First-principles data

| compound | case | functional | remark | result |
|---|---|---|---|---|
| gas-phase reaction chd → cyclo[CH2CHCHCHCHCH] + H | chd: 1,3-cyclohexadiene | PBE0-D3(BJ) | - | ΔH$_{rxn}$ at 298 K 293.6 kJ/mol; reaction entropy change, ΔS$_{r}$, at 298 K and 1 bar 113 J/(mol K) |
| H$_{2}$O* + O* → 2 OH* on the Ir(111) surface | - | optB88-vdW//rev-vdW-DF2 | not checked against measurements | reaction energy relative to isolated adsorbed species, without coadsorbate interactions 0.48 eV |
| elementary step AlHCl* + * → AlH* + Cl* on Co(0001) | - | rev-vdW-DF2 | the saddle is mainly another motion than the bond's breaking | TS Al···Cl distance (bond cleavage) 2.36 Å; absolute value of the transition-state imaginary frequency, frozen slab 22 1/cm; net Bader charge of the adsorbate at the transition state 0.47 e; zero-point energy correction to the forward activation energy -0.01 eV |
| reaction Ti(NH3)CpCl3* → Ti(HCl)(NH2)CpCl2* on N/Ti-terminated TiN(100) | - | optB88-vdW//rev-vdW-DF2 | this method puts whole depositions too far uphill | reaction energy relative to isolated adsorbed species, without coadsorbate interactions 1.19 eV |
| Ta(CH$_{3}$)$_{2}$Cl$_{2}$ on Si-terminated TaSi$_{2}$(10$\bar{1}$2) | - | rev-vdW-DF2 | the surface itself rearranges; some starts fell apart, so it may be short-lived | d$_{min}$(Ta–Si), adsorbate Ta to surface Si 2.57 Å; nearest-neighbor distance from adsorbate Ta to surface Ta 2.93 Å; d$_{min}$(C–Ta), adsorbate C to surface Ta 2.35 Å; d$_{min}$(Cl–Ta), adsorbate Cl to surface Ta 2.57 Å; d$_{min}$(Cl–Si), adsorbate Cl to surface Si 2.29 Å; longest intra-adsorbate Ta-C bond length 2.47 Å |
| dissociation of adsorbed OH into adsorbed H and O on Si-terminated Mo$_{3}$Si(110) | - | rev-vdW-DF2 | - | TS O···H distance (bond cleavage) 1.38 Å; absolute value of the transition-state imaginary frequency, frozen slab 1440 1/cm; net Bader charge of the adsorbate at the transition state -1.22 e; zero-point energy correction to the forward activation energy -0.18 eV |
| amorphous In-Zn mixed oxide with a molar In-to-Zn ratio of 1:1 | In atom (bonded to 5 O; to 6 O without the defect; 2.56 Å from the defect) at an O vacancy holding one H (charge +1; as H on metal; the missing O was bonded to 3 In and 1 Zn; nearest metals Zn at 1.9 Å, In at 2.2 Å, In at 2.6 Å, In at 2.7 Å and Zn at 2.7 Å) | HSE06 on r²SCAN geometries | such values missed their lab check, which had only other elements; a learned potential made the glass; the sign means little, as η is near 1 | indium-115 quadrupolar coupling C_Q -168 MHz |
| gas-phase reaction SiMe3(tBu) → SiMe3 + tBu | - | a collision-limit estimate on ωB97M(2)//PBE0-D3(BJ) | not checked against measurements | log10 of the upper limit to the high-pressure-limit rate constant (s⁻¹) at 200 °C -18.4; log10 of the upper limit to the high-pressure-limit rate constant (s⁻¹) at 300 °C -11.6; log10 of the upper limit to the high-pressure-limit rate constant (s⁻¹) at 400 °C -6.9 |
| GaN (gallium nitride) | Zn–H defect pair ($\mathrm{Zn_{Ga}}$–$\mathrm{H_{i}}$), charge 0, atom: Zn with 1 H at 1.81 Å and 3 N at 1.94 Å, part of the defect | PBEsol ΔSCF on r²SCAN geometries | such values missed their lab check, which had only other elements | Zn 2p XPS chemical shift vs. Zn on the Ga site (q = -1) 1.34 eV |
| bare Cu(111) | tetrakis(ethylmethylamido)hafnium adsorbed on a full inhibitor layer of acetylacetone (enol) (bound by Hacac → C5H7O2* + ½ H2; 2.7 per nm²), less one molecule per cell,, 1.48 nm² cell | transition-state theory on r²SCAN+rVV10 | not checked against measurements; with estimated vibrations | Arrhenius activation energy of molecular desorption at 250 °C 1.06 eV; log10 of the desorption prefactor of the molecularly adsorbed species in s⁻¹ at 250 °C 20.4; log10 of the first-order rate constant for molecular desorption in s⁻¹ at 150 °C 7.8; log10 of the first-order rate constant for molecular desorption in s⁻¹ at 250 °C 10.2; log10 of the first-order rate constant for molecular desorption in s⁻¹ at 350 °C 11.9 |
| anatase-phase TiO$_{2}$ in which hafnium replaces 1 of the titanium atoms in 8 formula units | P$\bar{4}$2m structure at its equilibrium lattice parameters | PBEsol | not checked against measurements | min. optical phonon freq. at Γ (24 atoms/cell, no NAC) 57 1/cm; ω$_{max}$(Γ) (optical modes, 24-atom cell, no LO-TO splitting) 844 1/cm |
| hydrogenated amorphous silicon nitride (SiN:H) with 20% H (modelled as Si44N62H26) | reaction Si-H + H2S → Si-SH + H2 of one molecule with one Si-H bond, at one 1.47 Å bond picked for a low transition state, with the attacked Si bonded to 1 H and 3 N, and the leaving H to 1 Si | PBE0-D3(BJ) on r²SCAN+rVV10 geometries | not checked against measurements; the glass is a bond-switching model | pre-reactive complex energy relative to the separated reactants (free molecule and empty glass) -0.80 eV |
| bilayer of MoSSe (S-Mo-Se from the bottom) on MoSe2 sliding from AbA BaB to AbA CbC stacking | stacking notation starts at the bottom, capitals mark anions, common in-plane lattice imposed on the layers | rev-vdW-DF2 | not checked against measurements; sensitive to the choice of valence shells | layer-layer binding energy in the AbA BaB registry 22.78 meV/Å^2; E$_{barrier}$ for sliding from AbA BaB 23.39 meV per unit cell; energy barrier per unit area for sliding out of AbA BaB stacking 2.543 meV/Å^2; sliding barrier height (initial stacking AbA CbC) 7.30 meV per unit cell; maximum lateral restoring force per unit area for interlayer sliding out of AbA BaB stacking 567 MPa |
| orthorhombic lead zirconate | substitutional Er impurity at the Zr site (ErZr), Δμ$_{i}$ = 0 for all elements, relative to the elemental phases | r²SCAN with HSE06 band edges | the guest's 4f shell is frozen; not checked against measurements | defect formation enthalpy with the Fermi energy at midgap 0.98 eV; defect charge state q (E$_{F}$ at midgap) -1 e |
| C$_{2}$H$_{2}$ on Si-terminated NiSi$_{2}$(111) | - | RPBE//rev-vdW-DF2 | the same calculation in rev-vdW-DF2 missed its lab check on binding energies | adsorption free energy in the harmonic approximation at 200 °C and 10 Pa 0.02 eV; adsorption free energy in the harmonic approximation at 300 °C and 10 Pa 0.29 eV; adsorption free energy in the harmonic approximation at 400 °C and 10 Pa 0.55 eV |
| P21/c HfO$_{2}$ with 3.12% of the cations replaced by Ba, charge-balanced by O vacancies at 1.56% site concentration | polar-phase (001) in-plane lattice, ε$_{∥}$ = -1%, this phase in its lowest-energy epitaxial orientation, single quasirandom Hf$_{31}$BaO$_{63}$ supercell | r²SCAN+rVV10 | - | mean Ba charge state from Bader partitioning, positive for electron loss 1.53 e; mean Hf charge state from Bader partitioning, positive for electron loss 2.71 e; mean O charge state from Bader partitioning, positive for electron loss -1.36 e |